Calculated properties

| Crystal | Space group | System | Theory | Result |
|---|---|---|---|---|
| Sr2IrPtSi2 | P-4m2 | - | r2SCAN meta-GGA | a 4.041 Å; length of lattice vector c 9.049 Å; crystal density 6.951 g/cm3; average nearest-neighbour interatomic distance 2.684 Å; minimum first-shell distance around Sr 3.200 Å; longest center-to-vertex distance in the Sr coordination polyhedron 3.440 Å |
| TiMo3Se5Te3 | Cm | +1.5% equibiaxial strain in (100) | rev-vdW-DF2 | cell volume per atom 23.1 Å³ per atom |